{"compound": "Ag2Pd3Se6", "space_group": "#12", "method": "r2SCAN", "electrons per atom (filled shells, Ag 4d)": 9.8, "band centre from the Fermi level (filled shells, Ag 4d) [eV]": -4.19, "electrons per atom (filled shells, Pd 4d)": 8.8, "band centre from the Fermi level (filled shells, Pd 4d) [eV]": -3.67, "electrons per atom (filled shells, Se 4p)": 4.4, "band centre from the Fermi level (filled shells, Se 4p) [eV]": -3.54}
{"compound": "W6Mn7", "space_group": "R-3m", "method": "r2SCAN", "remark": "metallic, and in good metals electrons carry most of the heat", "bulk over shear modulus": 1.45, "longitudinal sound speed [km/s]": 5.08, "transverse sound speed [km/s]": 3.05, "mean sound speed [km/s]": 3.37, "Debye temperature [K]": 419, "minimum lattice thermal conductivity [W/(m K)]": 1.1}
{"compound": "Sc3Zr3FeSb2", "space_group": "#189", "method": "r2SCAN", "volume [Å³ per atom]": 21.5}
{"compound": "ScTiCu4ZnAl", "space_group": "#123", "method": "r2SCAN", "mean Bader basin volume (Sc) [Å³]": 10.4, "mean Bader basin volume (Ti) [Å³]": 10.1, "mean Bader basin volume (Cu) [Å³]": 16.6, "mean Bader basin volume (Zn) [Å³]": 15.0, "mean Bader basin volume (Al) [Å³]": 8.7}
{"compound": "CuAu2GeSe4", "space_group": "#82", "method": "r2SCAN", "field gradient Vzz (Cu) [×10²¹ V/m²]": -0.94, "field gradient's asymmetry (Cu)": 0.00, "quadrupole coupling size (Cu) [MHz]": 4.98, "highest NQR line (Cu) [MHz]": 2.49, "field gradient Vzz (Ge) [×10²¹ V/m²]": -0.27, "field gradient's asymmetry (Ge)": 0.00}
{"compound": "NaMo6Br13", "space_group": "P-1", "method": "r2SCAN+U+rVV10", "electron density of states mass [m_e]": 6.4, "effective density of conduction states at 300 K [per cm³]": 4.1e+20, "distance to the next conduction band of its spin [eV]": 0.00, "distance to the conduction bottom of the other spin [eV]": 0.05, "hole mass [m_e]": 9.4, "hole density of states mass [m_e]": 9.3}
{"compound": "FeRh3", "space_group": "#139", "method": "r2SCAN", "elastic constant (C11) [GPa]": 342, "elastic constant (C12) [GPa]": 206, "elastic constant (C13) [GPa]": 182, "elastic constant (C33) [GPa]": 373, "elastic constant (C44) [GPa]": 163, "elastic constant (C66) [GPa]": 164}
{"compound": "Er7FeI12", "space_group": "R-3", "method": "r2SCAN+rVV10", "remark": "4f levels left out; 4f moments left out", "gap slope with pressure [meV/GPa]": -15.2, "calculated gap slope with log volume [eV]": 0.35, "calculated least direct gap slope with log volume [eV]": 0.49, "log moment slope with log volume": 0.61, "hydrostatic bulk modulus [GPa]": 23.0}
{"compound": "Y2ScSi2", "space_group": "#71", "method": "r2SCAN", "electrons per atom (filled shells, Y 4d)": 2.1, "band centre from the Fermi level (filled shells, Y 4d) [eV]": -1.95, "electrons per atom (filled shells, Sc 3d)": 1.8, "band centre from the Fermi level (filled shells, Sc 3d) [eV]": -1.77, "electrons per atom (filled shells, Si 3p)": 3.2, "band centre from the Fermi level (filled shells, Si 3p) [eV]": -2.68}
{"compound": "SrW6S8", "space_group": "R-3", "method": "r2SCAN", "nearest neighbours (W–S) [Å]": 2.40, "nearest neighbours (Sr–S) [Å]": 2.84}
{"compound": "Y3AlSi2", "space_group": "#62", "method": "r2SCAN", "field gradient Vzz (Al) [×10²¹ V/m²]": -0.92, "field gradient's asymmetry (Al)": 0.52, "quadrupole coupling size (Al) [MHz]": 3.27, "highest NQR line (Al) [MHz]": 0.936}
{"compound": "CsCuMn2Cl8", "space_group": "P-3", "method": "r2SCAN+U+rVV10", "formation energy [eV per atom]": -1.35}
{"compound": "LiYbAs", "space_group": "#62", "method": "r2SCAN", "plasma frequency [eV]": 0.61, "rms Fermi velocity [×10⁵ m/s]": 1.51, "resistivity times mean free path [×10⁻¹⁶ Ω m²]": 268, "lowest plasma frequency [eV]": 0.42, "highest plasma frequency [eV]": 0.84, "resistivity times mean free path along best axis [×10⁻¹⁶ Ω m²]": 167}
{"compound": "SrCaLa2Te4", "space_group": "P2/m", "method": "r2SCAN+rVV10", "wavelength (dip in reflectance) [nm]": 600, "reflectance (dip in reflectance) [%]": 12}
{"compound": "PtGe2 (platinum digermanide)", "space_group": "#2", "method": "r2SCAN", "mean interband ε2 from 800 to 2500 nm": 30}
{"compound": "Pd3Se2", "space_group": "R32", "method": "r2SCAN", "unscreened plasma energy of free electrons [eV]": 3.42, "lowest plasmon [eV]": 15.00, "plasmonic quality −ε1/ε2 at 633 nm": 0.24, "sunlight absorbed by an opaque piece [%]": 40, "daylight through a 10 nm film [%]": 30, "width of hyperbolic range [eV]": 0.00}
{"compound": "NaMnBr5", "space_group": "P-1", "method": "r2SCAN+U+rVV10 shifted to the HSE06 gap", "refractive index at 589 nm (at 48° from c)": 1.32, "refractive index at 589 nm (at 33° from b)": 1.54, "refractive index at 589 nm (at 45° from c)": 1.80}
{"compound": "C18H16Cl2N2O10", "space_group": "#2", "method": "r2SCAN+rVV10", "electron mass (at 12° from a) [m_e]": 3.3, "electron mass (at 16° from [110]) [m_e]": 6.2, "electron mass (at 5° from the normal to the ab plane) [m_e]": 48}
{"compound": "MgRh3O6", "space_group": "#10", "method": "r2SCAN", "elastic constant (C44) [GPa]": 52.4, "elastic constant (C55) [GPa]": 83.5, "elastic constant (C66) [GPa]": 47.2, "elastic constant (C15) [GPa]": -14.2, "elastic constant (C25) [GPa]": -19.3, "elastic constant (C35) [GPa]": -8.3}
{"compound": "Y6IrSe5", "space_group": "C2/m", "method": "r2SCAN", "permittivity at 633 nm (ε1)": 2.4, "permittivity at 633 nm (ε2)": 7.2}
{"compound": "Mn3O(SeO3)3", "space_group": "#12", "method": "r2SCAN+U", "calculated band gap [eV]": 0.00}
{"compound": "CeRh2O5", "space_group": "#62", "method": "r2SCAN", "calculated band gap [eV]": 0.78}
{"compound": "SnCl2·2H2O", "space_group": "#14", "method": "r2SCAN+rVV10", "formation energy [eV per atom]": -1.14, "measured": "formation enthalpy -945 kJ/mol for SnCl2(H2O)2 (298 K)"}
{"compound": "Mg2Ni9O13", "space_group": "#12", "method": "r2SCAN+U", "elastic constant (C46) [GPa]": -4.6}